Calculated properties

| Crystal | Symmetry | Case | Functional | Calculated lowest direct bandgap [eV] | measured |
|---|---|---|---|---|---|
| TiO2 | Pnma | (010) surface, 3.8 Å film | PBEsol | 3.536 | bulk TiO2 (anatase, I41/amd): smallest direct gap = 3.5 eV |